{"formula": "aminated monoclinic HfO2(001), with 3.8 bridging NH2 and 3.8 bridging OH per nm²", "case": "surface Hf atom (bonded to 5 O and N, and to F of the adsorbate; 1.3 Å below the adsorbate-free surface's top heavy atom) beside intact adsorbed SiF4, coverage 0.95 per nm²", "xc": "PBEsol ΔSCF on r²SCAN+rVV10 geometries", "remark": "its lab check passed, but had no case like this; the surface is metastable, as it has a lower form; less sure for a transition metal in a compound", "Hf 4f7/2 core-level shift with respect to the substrate line [eV]": 0.19}